compound  space group  system  functional  remark  result
van der Waals bilayer of MoSSe in AbA BcB registry with the Se sides of its two Se-Mo-S layers facing each other  -  under a vertical pressure of 4 GPa, sites lettered from the bottom, anions in capitals  rev-vdW-DF2  not checked against measurements  VBM relative to the vacuum level above -5.906 eV; conduction band minimum relative to the top vacuum level -4.832 eV
N substituting for O near the a-Al$_{2}$O$_{3}$/a-InGaZnO$_{4}$ interface  -  6.5 Å into the amorphous InGaZnO4 from interface 1  r²SCAN  one site in one model; shallow levels aren't counted; includes a wider rearrangement of the stack; a lower state of another sort isn't counted; its depth differs with its charge  q(E$_{F}$ = E$_{VBM}$), a-InGaZnO$_{4}$ 7 e
8-formula-unit perovskite BaTiO$_{3}$ cell containing 1 Mg and 2 Nb in place of Ti atoms  -  lowest arrangement found, stress-free, space group Cm, pseudocubic axes a ≤ b ≤ c, single domain at 0 K and fixed strain  LDA  the same calculation in r2SCAN+rVV10 missed its lab check; the cell is polar, so this may be a frozen ferroelectric's response  differential permittivity along c averaged over fields from −1 to +1 MV/cm 82.2; ΔP$_{c}$ at 1 MV/cm (E ∥ c, stiffer sense) 6.21 μC/cm²; stored energy per unit volume at 1 MV/cm applied along c in the stiffer sense 2.88 J/cm³; P$_{ind}$ (1 MV/cm, c axis, softer polarity) 8.17 μC/cm²; capacitive energy density at a c-axis field of 1 MV/cm (dielectrically softer polarity) 4.02 J/cm³
Mn diffusion along the coincidence interface of Cu(111) with Al-terminated wurtzite AlN(0001)  -  matched at 13:9 surface cells, rotated by 13.9°, AlN strained by -2.2% and -2.2%  r²SCAN  this method missed its lab check; an idealized interface  activation energy for diffusion along [$\bar{1}$01] (including any defect formation energy) 1.91 eV; activation energy for diffusion along [1$\bar{2}$1] (including any defect formation energy) 1.91 eV; change in diffusion activation energy from bulk to boundary (direction of lowest activation energy) 0.02 eV; minimum Q$_{gb}$ plus segregation energy, relative to lattice diffusion -0.07 eV
antiparallel bilayer of Sb2Te3 sliding from AbCaB CbAcB to AbCaB AcBaC stacking  -  sites lettered from the bottom, anions in capitals  rev-vdW-DF2  not checked against measurements; sensitive to the choice of valence shells  E$_{b}$ 22.23 meV/Å²; barrier height along the sliding path 35.78 meV per unit cell; activation energy per unit area for layer sliding 2.260 meV/Å²; max. interlayer shear stress 465 MPa
the reaction Rh(acac)(cod)* → Rh(cod)* + acac* on Rh(211) precovered with 7.9 NH per nm²  -  1.78 nm² cell, acac: acetylacetonate, cod: 1,5-cyclooctadiene  r2SCAN+rVV10//rev-vdW-DF2  the same calculation in rev-vdW-DF2 missed its lab check on clean surfaces' barriers; the slab's lower magnetic state isn't used  forward activation barrier from the adsorbed reactant 0.96 eV
baddeleyite (ZrO$_{2}$)  -  N$_{\mathrm{O}}$–Ga$_{\mathrm{Zr}}$ center, charge +1, spin 1/2, on the O site with 3 Zr at a mean 2.09 Å, about C1 symmetry, nucleus: Ga with 4 O at 1.85 to 2.17 Å and 1 N at 1.93 Å, part of the defect, 1.93 Å from the atom with the most spin  r2SCAN on HSE06 geometries  this charge is never the stable one; the isotropic part lacks core polarization; in a test radical the isotropic part was over 25% off the all-electron value  A$_{iso}$(⁶⁹Ga) -124 MHz; ⁶⁹Ga anisotropic hyperfine parameter b (A∥ = a + 2b) 2.41 MHz
4H-SiC  P63mc  vacancy of C next to a vacancy of Si, in its lowest form at each charge  DD-r2SCAN  the spin is unsure; not checked against measurements  relaxation volume for q = +1, E$_{F}$ at the VBM 0.6 Å^3; trace of the relaxation volume tensor for q = +1, E$_{F}$ at the CBM 1.1 Å^3; slope of defect formation energy vs. (001) biaxial tensile strain, charge state +1, Fermi level at VBM 34 meV/%; minimum ∂E$_{form}$/∂ε over orientations, uniaxial tension along [100] with lateral relaxation, charge state +1, Fermi level at E$_{v}$ -4 meV/%; strain coefficient of the formation energy (tension positive) for uniaxial loading along [100] with free lateral relaxation, most positive over orientations, charge +1, Fermi level at E$_{V}$ 23 meV/%
AlAs  -  Zn$_{\mathrm{Al}}$ center, in its lowest form at each charge  DD-r2SCAN  not checked against measurements  elastic dipole P at charge -1, Fermi level at the valence band maximum, with P$_{ij}$ = P δ$_{ij}$ (positive for expansion of the host) 0.2 eV
Si$_{4}$O$_{5}$N$_{2}$ film on the Si(001) substrate  -  O atom (bonded to 2 Si at 1.62 to 1.64 Å with an angle of 167°; 5.4 Å from the defect's centre; 0.5 Å into the amorphous Si4O5N2 from the interface) at an N vacancy (charge 0; spin moment 1 μB; 1.6 Å into the amorphous Si4O5N2 from the interface) in a stack  r2SCAN ΔSCF on HSE06 geometries  atoms' shifts narrowly missed their lab check; one small model of the interface; the mean of any spin-split line; the carrier is trapped on other atoms nearby  O 1s chemical shift relative to the same atom in the absence of the defect -0.05 eV
the reaction Al(N(CH3)2)(dmap)* → Al(dmap)* + N(CH3)2* on Al/Cu-terminated η2-CuAl(001) (axes b < c < a)  -  dmap: 1-dimethylamino-2-propoxide  RPBE//rev-vdW-DF2  this method puts whole depositions too far uphill  surface reaction energy ΔE, each adsorbate in its own cell 0.12 eV
alpha-cristobalite SiO$_{2}$ (101) surface carrying 4.9 × 10¹⁴ single silanols/cm²  -  band of the rock of CH3 bonded to C (mixed with the rock of CH2 bonded to C and O; the 3rd highest in wavenumber of 3 such; 3 modes per cell) at the reacting site after the step O-H* + Hf(OEt)4 → O-Hf(OEt)3* + EtOH, 1.6 nm² cell  PBEsol  not checked against measurements; the product may have lower forms; rough, from few k-points  sum of the two in-plane components of the infrared intensity per cell 1.9 km/mol